Crystal  System  Method  Remark  Result
gaseous MoCl2(NMe2)⁻  anion of: dichloro(dimethylamido)molybdenum  ωB97M-V//ωB97X-D3(BJ)  -  ground-state spin multiplicity 5
α-cristobalite SiO2(101) with single silanols (one OH per surface Si) at 4.9 per nm²  reaction Sn-O-H* + HfCl4 → Sn-O-HfCl3* + HCl (next cycle's ligand exchange; following O-H* + SnCl4 → O-SnCl3* + HCl and then O-SnCl3* + H2O → O-SnCl2(OH)* + HCl and then O-SnCl2(OH)* + H2O → O-SnCl(OH)2* + HCl and then O-SnCl(OH)2* + H2O → O-Sn(OH)3* + HCl; the grafted Sn is bonded to one O and one OH of the surface), 1.63 nm² cell  transition-state theory on ωB97M-V//r2SCAN+rVV10  r2SCAN+rVV10 missed its lab check on barriers; a lower path may exist; the products lie above the transition state  log10 of the rate constant of crossing the barrier in s⁻¹ (from the adsorbed state, 100 °C) 0.8; log10 of the rate constant of crossing the barrier in s⁻¹ (from the adsorbed state, 200 °C) 3.5; log10 of the rate constant of crossing the barrier in s⁻¹ (from the adsorbed state, 300 °C) 5.3; log10 of the rate constant of crossing the barrier in s⁻¹ (from the adsorbed state, 400 °C) 6.5